Computed values

At the r²SCAN+rVV10 level, a (001) slab of Y3AlC3 (yttrium aluminum carbide) in Pmma, #51 (2 Y termination above C) shows an E_vac − E_F of 3.22 eV.
At the r²SCAN+rVV10 with HSE06 band edges level, a S vacancy in C4H7ClN2Na2O4S in Imma, #74 shows a trap level E_t − E_v (+1/0) of 0.04 eV and a trap depth E_c − E_t (+1/0) of 3.81 eV.
At the r2SCAN level, the dilute limit of Cu doping in Cr2GaC (chromium gallium carbide) in P6_3/mmc, #194 (remark: it replaces Ga; with a chemical potential of -0.42 eV for the replaced atom) shows a dissolution energy from the elemental solute of 0.54 eV.
According to r²SCAN+rVV10, ordered BaSe0.8S0.2 (001) in Immm, #71 (a half-occupied layer of BaS termination above BaSe) has a displacement of surface sulfur atoms away from the middle of the slab of -0.21 Å and a displacement of surface barium atoms away from the middle of the slab of -0.17 Å.
At the r2SCAN level, a self-trapped electron in Cd(HF)(AsF6)2 in P21/c shows an E_ST of 1.56 eV, a level position below the CBM of 4.37 eV, a strain energy of the distorted lattice of 2.81 eV and a hopping activation energy E_a of 0.98 eV.
According to r2SCAN, a (10-1) slab of YFeSi2 (yttrium iron silicide) in P2_1/m, #11 (Y termination above Fe) has an E_vac − E_F of 2.92 eV.
At the r²SCAN+rVV10 level, a neutral Se vacancy in delta-GaSe (site 2a at 0 0 0.21, Se-rich) shows a formation energy of 3.14 eV.
At the r²SCAN+rVV10 level, Ta2NiTeSe4 in Cmcm, #63 shows a work function of the layer of 4.93 eV, a layer thickness between outermost atomic planes of 4.05 Å, a centre-to-centre layer separation in the crystal of 6.62 Å and a closest interlayer contact distance of 3.70 Å.